Calculated properties

We ran a mean-field microkinetic model on optB88-vdW//rev-vdW-DF2 (worse than guessing on published processes) on Ir growth on Ir(100) by thermal ALD, half-cycle A: Ir(CH₂CHCH₂)(CO)₃, half-cycle B: H₂O (doses: 10 Pa for 2 s then 100 Pa for 10 s, with 5 s purges) (remark: this model missed its lab check; the precursor already loosens a ligand as it lands; the model has no sink for the precursor's carbon, so any that stays limits growth; unlimited, CVD-like growth from an endless supply of gas, with solid C favoured) and found that its net Ir growth per cycle (200 °C) is 0.90 atoms/nm², its net Ir growth per cycle (300 °C) is 22 atoms/nm² and its net Ir growth per cycle (400 °C) is 180 atoms/nm².